* dimethylamine adsorbed on an adsorbate-free Ir(111) surface, 0.98 intact molecules per nm²: vdW-DF2 shortest N-Ir bond length between adsorbate and surface 2.30 Å